With r²SCAN, we obtain for a Zn atom (bonded to 5 O; 3.16 Å from the defect) at interstitial H (charge -1; as H on metal; nearest metals Zn at 1.7 Å, Ga at 1.8 Å, Zn at 2.7 Å, Ga at 2.9 Å and Zn at 3.0 Å) in am-InGaZnO4 (remark: such values missed their lab check; a learned potential made the glass; usually not the lowest form at this charge) an electric quadrupole interaction constant C_Q(⁶⁷Zn) of 27.0 MHz and a η_Q of 0.24.
Calculations on an O atom (bonded to 2 In and 1 Ga; 2.23 Å from the defect) at interstitial H (charge +1; as a hydroxyl; nearest metals Ga at 2.5 Å, Ga at 2.6 Å, In at 2.7 Å, In at 3.0 Å and In at 3.0 Å) in amorphous In-Ga mixed oxide with a molar In-to-Ga ratio of 1:1 with r²SCAN (remark: such values missed their lab check; a learned potential made the glass) yield an electric quadrupole coupling constant C_Q of the O-17 nucleus of 5.43 MHz and a η_Q of 0.45.
With r²SCAN+rVV10, we obtain for polar orthorhombic (Pca21) ZrO2 with Ce on 6.25% of the cation sites (Zr30Ce2O64 SQS (one configuration), (111) film strained biaxially by +2%, collective polarization reversal, o-t-o path) (remark: not checked against measurements; the tetragonal structure is distorted) an energy barrier to polarisation reversal, ΔE_b of 21.8 meV per formula unit, a ΔE(reversed − initial), same dopant site occupancy of -2.4 meV per formula unit, a spontaneous polarization P_s (half the switched charge along c) of 44.8 μC cm⁻² and a P_s (⊥ film plane) of 25.5 μC cm⁻².
With ωB97M-V//ωB97X-D3(BJ), we obtain for the gas-phase dissociative electron attachment e⁻ + Ru(NMe2) → Ru⁻ + NMe2 (remark: not checked against measurements; an atom's spin-orbit lowering may be too small) a thermochemical threshold at 0 K of 1.38 eV.